Computed values

[DFT-PBEsol] Sr3Pt4Al4 [I-42m]: mean density of states in a window of roughly ±0.4 eV centred on EF = 0.466 states/eV per atom
[DFT-PBEsol] TiCu2 intermetallic [Cmcm]: mean density of states in a window of roughly ±0.4 eV centred on EF = 0.590 states/eV per atom
[DFT (r2SCAN)] WNi3 intermetallic [Pm-3n], Pt_Ni, 4.17% Pt-doped: mean density of states in a window of roughly ±0.4 eV centred on EF = 0.387 states/eV per atom
[DFT (LDA)] Zr5Pb3Sb [P63/mcm]: mean density of states in a window of roughly ±0.4 eV centred on EF = 0.532 states/eV per atom
[r2SCAN+rVV10] Ru2CoNiAl4 [Cmmm]: mean density of states in a window of roughly ±0.4 eV centred on EF = 0.311 states/eV per atom
[hybrid DFT (HSE06)] Sc8P3S4O [R-3m]: mean density of states in a window of roughly ±0.4 eV centred on EF = 0.317 states/eV per atom
[DFT (r2SCAN)] Zr10Ga6C [P-31m], neutral B interstitial, 34-atom cell: mean density of states in a window of roughly ±0.4 eV centred on EF = 0.712 states/eV per atom
[MS-PBEl] Au2GeSb [R-3m]: mean density of states in a window of roughly ±0.4 eV centred on EF = 0.439 states/eV per atom
[v2-sregTM] Ta2Te3, sheet: mean density of states in a window of roughly ±0.4 eV centred on EF = 0.445 states/eV per atom
[r2SCAN+SOC] La2AgAu3Sn4 [P-4m2], neutral La vacancy, 30-atom cell: mean density of states in a window of roughly ±0.4 eV centred on EF = 0.386 states/eV per atom
[r2SCAN+D3(BJ)-ATM] Hf2CSn [R-3m], Y_Hf, 1/14 substitution: mean density of states in a window of roughly ±0.4 eV centred on EF = 0.393 states/eV per atom
[HSEsol] titanium vanadium nitride (TiV2N) [P4/nmm]: mean density of states in a window of roughly ±0.4 eV centred on EF = 0.559 states/eV per atom